gaseous BHI, name: hydridoiodoboron
functional: binary-encounter-Bethe (BEB) theory on Hartree-Fock orbitals with an ωB97M-V threshold
remark: not checked against measurements
total cross section for ionization by electron impact at 70 eV: 7.61 Å²
total cross section for ionization by electron impact at 100 eV: 6.97 Å²
total cross section for ionization by electron impact at 200 eV: 5.07 Å²
total cross section for ionization by electron impact at 500 eV: 2.78 Å²
total cross section for ionization by electron impact at 1000 eV: 1.64 Å²

gaseous ZnCl2(SMe2), name: dichloro(dimethyl sulfide)zinc
functional: binary-encounter-Bethe (BEB) theory on Hartree-Fock orbitals with an ωB97M-V threshold
remark: not checked against measurements
total cross section for ionization by electron impact at 70 eV: 17.6 Å²
total cross section for ionization by electron impact at 100 eV: 17.1 Å²
total cross section for ionization by electron impact at 200 eV: 13.6 Å²
total cross section for ionization by electron impact at 500 eV: 8.18 Å²
total cross section for ionization by electron impact at 1000 eV: 5.04 Å²